Calculated properties

## tetragonal CoPd2Al3 (101) (space group P4/mmm, no. 123), slab thickness = 11.1 Å
HSE06 results
computed band gap: 0.00 eV

## Co2AlSi (space group P4/mmm), (110) surface, 3.8 Å film
HSE06 results
computed band gap: 0.00 eV

## hexagonal Co (cobalt) (space group P6/mmm, no. 191)
WC results
computed band gap: 0.00 eV
measured: Co (phase not stated): band gap 0 eV (a metal, no gap)

## monoclinic ZrS2Br2 (space group C2/m, no. 12), 2D slab, 2 ML
HISS results
computed band gap: 2.86 eV

## rhombohedral PbNb2V2O11 (space group R-3m, no. 166)
r2SCAN results
computed band gap: 2.60 eV

## α-thorium(IV) chloride
r²SCAN+SOC results
computed band gap: 4.07 eV

## CaHfIrGa (space group F-43m)
DD-PBE0 results
computed band gap: 1.29 eV

## RbTiSe2 (space group C2/c), (001) surface, 8.3 Å film
HSE06 results
computed band gap: 1.42 eV

## Cd4ZnS5, film, in (010) orientation,, ≈10-Å-thick layer, film plane {110} in the underlying cubic frame, outermost S exchanged for O
HSE06 results
computed band gap: 2.05 eV

## monoclinic Bi2In2Te3S3 (space group Pm, no. 6)
HSE06+D3(BJ) results
computed band gap: 0.85 eV

## monoclinic SnO2 (stannic oxide) (space group C2/m, no. 12)
evGW0@r²SCAN results
computed band gap: 3.39 eV
measured: SnO2 (P42/mnm): band gap 3.6 eV (bulk)

## monoclinic InSb2Te4 (space group C2/m, no. 12)
rev-vdW-DF2 results
computed band gap: 0.00 eV

## monoclinic Co5Pd2 (space group C2/m, no. 12)
HSE06 results
computed band gap: 0.00 eV

## orthorhombic BTO
HSE06 results
computed band gap: 3.55 eV
measured: BaTiO3 (perovskite, P4mm): band gap 3.3 eV (approximate)

## Mg5In (space group Amm2), (100) surface, 8.1 Å film
HSE03 results
computed band gap: 0.00 eV

## SrScAgTe3 (space group P21/m)
PBEsol results
computed band gap: 0.24 eV

## IrZn8, film, in (100) orientation,, ≈8-Å-thick layer, film plane {110} in the underlying cubic frame, outermost Zn exchanged for Cd
HISS+SOC results
computed band gap: 0.00 eV

## InGaAl4Sb4As2 (space group Cm)
M06 results
computed band gap: 1.35 eV

## tetragonal RbLiZnSe2 (space group I-4m2, no. 119)
DD-r²SCANH results
computed band gap: 3.69 eV

## tetragonal U2Ir2Sn (space group P4/mbm, no. 127)
HSE06 results
computed band gap: 0.00 eV

## NbSnTe3Se (space group Pm)
HSE03 results
computed band gap: 0.00 eV

## monoclinic PtNi6Zn2 (space group C2/m, no. 12)
HSE06 results
computed band gap: 0.00 eV

## CsRbH2Br4 (space group I422)
HSE06 results
computed band gap: 5.57 eV

## monoclinic SrLaAgSe3 (100) (space group P21/m, no. 11), slab thickness = 15.3 Å
HISS+SOC results
computed band gap: 2.30 eV

## orthorhombic CrIr5 (110) (space group Amm2, no. 38), slab thickness = 6.9 Å
PBEsol results
computed band gap: 0.00 eV

## Fe3CoNi, (11-20) film, about 7 Å thick, with Al for the outermost Fe
HSE06 results
computed band gap: 0.00 eV

## AlSb (space group Cmcm)
HSE06 results
computed band gap: 0.00 eV
measured: AlSb (sphalerite, F-43m): band gap 1.6 eV (298 K)

## rhombohedral Y2CI2 (space group R-3m, no. 166), 2D slab, 1 ML
vdW-DF2 results
computed band gap: 0.59 eV

## β-BiFeO3 (space group Pnma)
HSE06 results
remark: not the ground state
computed band gap: 2.13 eV

## CuInSn, film, in (101) orientation,, film thickness ~11 Å, {111}-oriented with respect to the parent cubic axes
HSE06 results
computed band gap: 0.00 eV

## MgCd4Se5 (space group I-4), (100) surface, 14.4 Å film
HISS results
computed band gap: 1.79 eV

## rhombohedral La3ZnN (11-20) (space group R-3c, no. 167), slab thickness = 14.1 Å
HSE06 results
computed band gap: 0.00 eV